DFT results

When MgNi₂Al (space group P4/mmm) is calculated with LDA, the energy of formation is -0.4 eV/atom.

We ran HSE06 on RuRh₂In₃ (space group P4/mmm) and found that its theoretical band gap is 0.0 eV.